Calculated properties

[r²SCAN] amorphous SiO₂ slab bearing 1.4 free OH groups per square nanometer, one impact of a neutral 25 eV Xe atom, incident along the normal, on a line that passes 0.34 Å from O 0.6 Å below the top and 1.46 Å from Si 1.2 Å below the top, slab at 0 K, at the moment of the greatest force on the projectile (remark: not checked against measurements; one trajectory, not a mean; a learned potential made the glass): potential energy (relative to the slab at rest and the projectile far away) = 5.08 eV
[RPBE on r²SCAN geometries] bare (1̄11)-oriented monoclinic HfO₂ surface, one impact of a neutral 50 eV Ar atom, incident at 75° from the normal, on a line that passes 0.52 Å from O at the top and 1.84 Å from Hf 0.9 Å below the top, slab at 0 K, at the moment of the greatest force on the projectile (remark: not checked against measurements; one trajectory, not a mean): potential energy (relative to the slab at rest and the projectile far away) = 14.64 eV
[r²SCAN+rVV10 on r²SCAN geometries] Cl-passivated 2×1 Si(100) surface with each dimer atom capped by a single Cl, one impact of a neutral 75 eV Ar atom, incident along the normal, aimed at a point 0.1 Å from the highest atom, which is Cl, on a line that passes 0.10 Å from Cl 1.9 Å above the top and 0.67 Å from Si at the top, slab at 0 K, at the moment of the greatest force on the projectile (remark: not checked against measurements; one trajectory, not a mean): potential energy (relative to the slab at rest and the projectile far away) = 38.54 eV